Crystal & Space group & System & Functional & Ionization potential [eV] \\
\hline
WIn6O12(0001) & R-3, rhombohedral & - & DFT-r2SCAN & 7.13 \\
InCuSiTe4(100) & I-4, tetragonal & - & DFT-r2SCAN & 5.20 \\
Y2Te2Se(0001) & P-3m1, trigonal & - & r²SCAN+rVV10 & 6.15 \\
TaSr3As3O(001) & Pnma, orthorhombic & - & DFT-r2SCAN & 3.96 \\
Gd2B4O9 & P-1 & (10-1) surface & DFT-r2SCAN & 7.23 \\
Bi2OF4 & C2/c & (110) surface & DFT-r2SCAN & 7.29 \\
InGeSe(0001) & R-3m, rhombohedral & - & DFT-r2SCAN & 5.73 \\
Sb2Te2S(0001) & R-3m, rhombohedral & - & r²SCAN+rVV10 & 5.01 \\